Simulation summary

1. scheelite SrWO4 (space group I41/a): DFT-LDA calculated energy band gap 4.35 eV
2. Ag$_{3}$AuC$_{4}$N$_{4}$S$_{4}$ (space group #6): HSE average volume per atom 22.3 Å³/atom
3. ordered In$_{0.6}$Al$_{0.4}$As$_{0.2}$Sb$_{0.8}$ (space group #160), -1.5% (0001) biaxial strain, out-of-plane dimension fixed: SevenNet-l3i5 (machine-learned potential) (remark: without LO-TO splitting) highest phonon wavenumber at q = 0 (without LO–TO splitting) 333 cm^-1
4. CdZn$_{2}$SeTe$_{2}$ (space group #119): HSE calculated E$_{g}$^dir 1.692 eV, m$_{h}$* (harmonic average over directions) 0.247 m0
5. K2NiF4-type Rb2MgF4 (space group I4/mmm), +1% uniaxial strain along [100]: r²SCAN minimum optical phonon frequency ω$_{min}$ at the Γ point (imaginary modes negative) 82.58 cm^-1
6. InGa2AlSb4 (space group P3m1): r2SCAN+D3(BJ) (remark: doubtful: the gap is so narrow that the bands may be inverted) m$_{h}$* (harmonic average over directions) 0.090 m0
7. ordered GaP$_{0.5}$As$_{0.25}$Sb$_{0.25}$ (space group #115): HSE calculated E$_{g}$^dir 1.311 eV
8. Cu2HgPbS4 (space group I-42m), on the lattice of Cu2HgGeS4: PET-OMat-S (machine-learned potential) (remark: without LO-TO splitting) highest phonon wavenumber at q = 0 (without LO–TO splitting) 327 cm^-1
9. VWRhAg (space group #47): MACE-MPA-0 (machine-learned potential) (remark: doubtful: it relaxed to a cell whose proportions differ from the given one's by over 8%) E$_{form}$ 0.25 eV/atom
10. Rh2PdZn3 (space group P4/mmm), +0.5% biaxial strain in the (100) plane: r²SCAN minimum optical phonon frequency ω$_{min}$ at the Γ point (imaginary modes negative) 103.3 cm^-1
11. AgHg$_{2}$InSe$_{3}$S (space group #8): r²SCAN maximum zone-centre phonon frequency ω$_{max}$ of the modelled cell 286.4 cm^-1, enthalpy of mixing ΔH$_{mix}$ from the I-42m end members AgHg$_{2}$InS$_{4}$ and AgHg$_{2}$InSe$_{4}$ 1.568 meV atom⁻¹
12. CsKTeBr4I2 (space group I-4m2): DFT-LDA (remark: doubtful: it includes the strain energy of another functional's geometry) enthalpy of mixing ΔH$_{mix}$ from the I4/mmm end members Cs$_{2}$TeBr$_{4}$I$_{2}$ and K$_{2}$TeBr$_{4}$I$_{2}$ 2.565 meV atom⁻¹
13. CaN2Sn (space group I-42d): GGA-PBEsol average volume per atom 15.5 Å³/atom
14. Ti$_{3}$Zn$_{2}$Si (space group #123): HSEsol (remark: without LO-TO splitting) highest phonon wavenumber at q = 0 (without LO–TO splitting) 377 cm^-1
15. AuCu$_{3}$ (space group #166): GGA-PBEsol density of electronic states g(E) within roughly 0.4 eV on either side of the Fermi level 0.271 states/eV per atom
16. WRu (space group #2): GGA-PBEsol (remark: doubtful: it relaxed to a cell whose proportions differ from the given one's by over 8%) room-temperature resistivity 18.3 μΩ cm
17. LaYO$_{3}$ (space group #11), fixed LaScO$_{3}$ cell: HSE12s calculated energy band gap 4.81 eV
18. ordered Hg$_{0.5}$Zn$_{0.5}$S$_{0.5}$Te$_{0.5}$ (space group #24), uniaxial strain ε = +0.75% along [001]: Stillinger-Weber (force field) strain energy E$_{s}$ 0.228 meV atom⁻¹, stress along the uniaxial loading direction (positive for tension) 0.365 GPa
19. Cs$_{2}$CaCl$_{2}$I$_{2}$ (space group #139): WC (remark: doubtful) m$_{h}$* (harmonic average over directions) 1.228 m0
20. ordered InP$_{0.5}$As$_{0.5}$ (space group #156): HSE calculated E$_{g}$^dir 0.836 eV
21. Ca$_{2}$RuIrGaSi (space group #25), shear strain of +6.75% between the [010] and [100] directions: WC density of electronic states g(E) within roughly 0.2 eV on either side of the Fermi level 0.312 states/eV per atom
22. TiW$_{2}$Sn (space group #40): GGA-PBEsol density of electronic states g(E) within roughly 0.2 eV on either side of the Fermi level 0.435 states/eV per atom, Hill-averaged shear modulus G$_{H}$ 99.28 GPa, polycrystalline Young's modulus (Hill) 257.9 GPa, ν$_{H}$ 0.299, polycrystalline longitudinal elastic wave velocity v$_{l}$ 5.072 km/s, transverse elastic wave velocity in the polycrystal 2.717 km/s
23. CaZnGe (space group P63mc), at 0.5 GPa: r²SCAN (remark: doubtful: it relaxed to a cell whose proportions differ from the given one's by over 8%; without LO-TO splitting) highest phonon wavenumber at q = 0 (without LO–TO splitting) 242 cm^-1
24. LiZn$_{2}$ScSe$_{4}$ (space group #121), at p = 1 GPa: SG4 mean clamped-ion dielectric constant 6.423, direction-averaged n(0) 2.534, birefringence (n$_{e}$ − n$_{o}$) 0.070
25. NaYIn$_{2}$Cl$_{6}$ (space group #146): HSEsol calculated E$_{g}$^dir 4.551 eV
26. Lu$_{4}$O (space group #221): r²SCAN average volume per atom 22.0 Å³/atom
27. TiNb$_{3}$ (space group #129): PET-MAD-S 1.6 (machine-learned potential) C44 8.87 GPa, ν$_{H}$ 0.445, polycrystalline longitudinal elastic wave velocity v$_{l}$ 4.129 km/s, transverse elastic wave velocity in the polycrystal 1.304 km/s, Θ$_{D}$ (elastic) 168.7 K; vs measured: Ti0.25Nb0.75 (alloy, Im-3m): Debye temperature 254 K (calorimetric, low-temperature specific heat)
28. ordered Cd$_{0.5}$Zn$_{0.5}$S$_{0.5}$Se$_{0.5}$ (space group #8): r²SCAN lattice parameter along the a axis 15.05 Å, unit-cell edge length b 4.033 Å, c lattice constant 7.097 Å, ρ 5.011 g/cm3, mean NN distance 2.442 Å, cell angle beta (conventional cell) 117.3 degrees
29. FeNi$_{2}$Te$_{4}$ (space group #12), at p = 10 GPa: GGA-PBEsol (remark: without LO-TO splitting) highest phonon wavenumber at q = 0 (without LO–TO splitting) 255 cm^-1
30. Ti$_{3}$Mo$_{2}$WGe$_{2}$Si (space group #38): r²SCAN average volume per atom 15.4 Å³/atom
31. B$_{2}$PAs (space group #122), uniaxial strain ε = -3% along [110]: GGA-PBEsol (remark: doubtful) total (electronic + ionic) dielectric constant 9.9
32. CoNiZn$_{2}$ (space group #123): PBEsol+DMFT maximum dynamically screened moment of a d shell in the paramagnetic state 0.272 μ_B, largest instantaneous d-electron local moment 1.355 μ_B, mass enhancement factor 1.599